formula	space group	theory	ΔEf [eV per atom]	measured
monoclinic Ga1 N2 O1 P1	P21	r²SCAN	-1.13	-
orthorhombic S1 Zn1	Pnma	r2SCAN+D4	-0.86	S1 Zn1 (sphalerite, F-43m): formation enthalpy -205.98 kJ/mol, or -1.0674 eV/atom (298.15 K)
InO	I4/mmm	r2SCANh	-1.55	-
Cu3Mo2O9	P-1	r2SCAN+U	-1.45	-
orthorhombic Cd1 Se4 Si1 Zn1	P222	r2SCANh	-0.68	-
cubic Hf1 Ir4 Sn4 Ta3	P-43m	r²SCAN	-0.65	-
rhombohedral C16 Hf31 N16	R3m	r²SCAN	-1.51	-
tetragonal Ni1 O2	I4/m	r2SCAN+U	-0.64	-